First-principles data

At the DFT-r2SCAN level, tetragonal Au2 Cd1 Pd1 [P4/mmm] shows a total magnetic moment per atom of 0.0 μB/atom.

At the r²SCAN+rVV10 level, hexagonal Au3 In1 Sb2 [P6̄2m] shows a total magnetic moment per atom of 0.0 μB/atom.

According to r²SCAN+D4, monoclinic Br9 O1 P1 [P2₁/m] has a total magnetic moment per atom of 0.0 μB/atom.

At the r²SCAN+rVV10 level, BaZnTh2N4 [R-3m] shows a total magnetic moment per atom of 0.1 μB/atom.